Computed values

BeZnO2 in I-42d by PBE => formation energy from the elements -2.03 eV atom⁻¹
B4 MgSe by revTPSS (remark: doubtful: it includes the strain energy of another functional's geometry) => formation energy from the elements -1.32 eV atom⁻¹; vs experiment: MgSe (phase not stated): formation enthalpy -65.2 kcal/mol (298 K)
ordered TaAs0.5P0.5 in Imm2 by r²SCAN => formation energy from the elements -0.82 eV atom⁻¹
NbWMo in P3m1 by PBEsol => formation energy from the elements -0.08 eV atom⁻¹
ZnGeN2 in R3m by PBE => formation energy from the elements 0.00 eV atom⁻¹
ordered ZrS0.5Se1.5 in Cm, freestanding sheet, layer count 1 by r2SCAN+D3(BJ) => formation energy from the elements -1.56 eV atom⁻¹
Cs3P2BrCl8 in C2/m by r²SCAN => formation energy from the elements -1.40 eV atom⁻¹
Hf2TiSnS8 in Cm by PBE+D3(BJ) => formation energy from the elements -1.29 eV atom⁻¹